Simulation summary

Rh3InN (Pm-3m) by r²SCAN (remark: the magnetic order is undecided) -> magnetic moment 0.1 μ_B/atom
NaMgBO₃ (C2/c, No. 15) by GGA-PBEsol -> static k value 8
ordered PbHf₀.₅Ti₀.₅O₃ (P4mm, No. 99) by r²SCAN -> heat of formation -2.6 eV per atom
PbNbSe2 (P63/mmc) by r2SCAN+rVV10 -> theoretical density 7.85 g/cm^3, decomposition energy (negative if stable) -18 meV/atom, cohesive energy Ec 4.66 eV per atom, electronic density of states at the Fermi level N(EF) 0.44 per eV per atom
Li₅Al₃Si₂P₂ (P4₂/nmc, No. 137) by HSE -> heat of formation -0.5 eV per atom
Na₂Ir(HF₂)F₄ (C2/m, No. 12) by r²SCAN -> magnetic moment 0.0 μ_B/atom
CsAg3Te2 (C2/m) by r2SCAN+rVV10 -> calculated Kane energy at the minimum direct band gap 0.70 eV
ordered Na₀.₂₅Li₀.₇₅I (P2₁, No. 4) by r2SCAN+rVV10 -> heat of formation -1.4 eV per atom